First-principles data

We ran RS-DDH on Au2BiRb4Sb (Amm2) and found that its calculated widest gap near the Fermi level is 1.845 eV and its calculated gap between filled and empty levels is 1.845 eV.
We ran r2SCAN+rVV10 on phosphorus incorporated on the oxygen sublattice (PO) (site 1 of 5) in Ba2O6SnTi (Pmm2) (site fraction 1/24) and found that its calculated widest gap near the Fermi level is 0.745 eV and its calculated gap between filled and empty levels is 0.745 eV.